monoclinic intermetallic ScZr₄In [C2/m]
functional: DFT (LDA)
density of states within about 0.4 eV of the Fermi level: 1.186 states/eV per atom

orthorhombic ScAsSe [Pnma]
functional: DFT-HSE06
volume: 19.6 Å³/atom

tetragonal calcium gallium germanide (Ca₂Ga₇Ge) [P4̄m2], neutral vacancy on the Ga sublattice (VGa) (site 2 of 5), supercell size: 30 atoms
functional: DFT-HSE06
density of states within about 0.4 eV of the Fermi level: 0.234 states/eV per atom

I [C2], Te substituting for I (site 3 of 4), 1 in 24
functional: HSE06+D3(BJ)
substitution energy: 0.81 eV

triclinic vanadium telluride (V₉Te₈) [P1], Nb replacing vanadium (Nb_{V}) (site 1 of 9), substitution level 1/18
functional: r²SCAN+D3(BJ)-ATM
remark: doubtful: it includes the strain energy of another functional's geometry
substitution energy: -0.12 eV

rhombohedral KNbO3 [R3m], Zn substituting for Nb, 1 in 7
functional: DFT (LDA)
net spin moment of the cell: 1.002 μB
largest spin moment on one atom: 0.064 μB

A15 V₃Sn, Re replacing vanadium (Re_{V}), substitution level 1/24
functional: r²SCAN+SOC
remark: doubtful: it includes the strain energy of another functional's geometry
substitution energy: -0.26 eV

tetragonal intermetallic NbW₇ [P4/mmm], Ti replacing W (TiW) (site 4 of 4), substitution level 1/28
functional: r²SCAN+SOC
density of states within about 0.4 eV of the Fermi level: 0.374 states/eV per atom

Sn2Pt2SSe7 [P1], neutral Pt vacancy (next to 6 Se), 36-atom cell, from the pure elements
functional: DFT-HSE06
remark: doubtful: it includes the strain energy of another functional's geometry
formation energy: 3.52 eV

tetragonal intermetallic BaAu₂AgGa [I4̄m2], (100) surface, thickness t = 4.4 Å
functional: r²SCAN+SOC
work function: 2.93 eV

Y2FeC2 [C2/m], neutral C vacancy (next to 2 Fe), 30-atom cell
functional: DFT-HSE06
density of states within about 0.4 eV of the Fermi level: 0.292 states/eV per atom
spin polarisation near the Fermi level: -20.64 %
net spin moment of the cell: 13.23 μB
largest spin moment on one atom: 3.019 μB

alpha-Sn, substitutional Al atom (AlSn), dopant: Al, 12.5%
functional: rev-vdW-DF2
density of states within about 0.4 eV of the Fermi level: 0.394 states/eV per atom

hexagonal calcium gold phosphide (CaAuP) [P6₃/mmc], As replacing P (AsP), substitution level 1/8
functional: DFT-HSE06
remark: doubtful: it includes the strain energy of another functional's geometry
substitution energy: -0.03 eV

Mg14AgIn [P4/mmm], neutral N interstitial, 32-atom cell
functional: WC
density of states within about 0.4 eV of the Fermi level: 0.399 states/eV per atom

rhombohedral titanium gallium oxide (TiGaO₃) [R3c]
functional: rMS-RPBEl
net magnetic moment: 0.20 μB/atom

NbGa [I41/amd], (110) surface, 7.7 Å film
functional: PET-OMAD-S (machine-learned potential)
surface energy: 1.76 J/m2

trigonal tantalum niobium molybdenum phosphide (TaNbMo₅P₇) [P3m1], neutral P self-interstitial (Pᵢ), supercell size: 42 atoms
functional: r²SCAN+SOC
density of states within about 0.4 eV of the Fermi level: 0.447 states/eV per atom

ZrCuGa [Pnma], (100) surface, 6.5 Å film
functional: r²SCAN+SOC
calculated band gap: 0.00 eV

Zr2TaTe6 [C2/m], sheet, 2 layers
functional: DFT (LDA)
density of states within about 0.2 eV of the Fermi level: 0.482 states/eV per atom

monoclinic magnesium nickel phosphide (Mg₃Ni₄P₄) [C2/m], neutral B interstitial defect (Bᵢ), supercell size: 33 atoms
functional: DFT-PBEsol
density of states within about 0.4 eV of the Fermi level: 0.391 states/eV per atom

orthorhombic Cu₃AsTe₄ [Pmn2₁], (010) surface, thickness t = 14.3 Å
functional: DFT-PBEsol
surface energy: 0.31 J/m2

tetragonal intermetallic PtNi₄ [I4/m], neutral H interstitial defect (Hᵢ), supercell size: 30 atoms
functional: HSE12
remark: doubtful: the cells may be in different spin or electronic states, so their differences needn't come from the stated change
density of states within about 0.4 eV of the Fermi level: 0.234 states/eV per atom
spin polarisation near the Fermi level: -21.33 %
net spin moment of the cell: 23.45 μB
largest spin moment on one atom: 1.292 μB

TiSn4S5Se5 [Cm], sheet, 2 layers
functional: r²SCAN+rVV10
remark: doubtful
electron affinity: 5.77 eV

monoclinic scandium cobalt titanium silicide (ScCoTiSi₂) [C2/m]
functional: DFT (LDA)
density of states within about 0.4 eV of the Fermi level: 0.676 states/eV per atom